DFT results

## (101̄5)[12̄10] symmetrical tilt boundary in hexagonal close-packed titanium
r2SCAN meta-GGA results
minimum Ti-Ti distance: 2.49 Å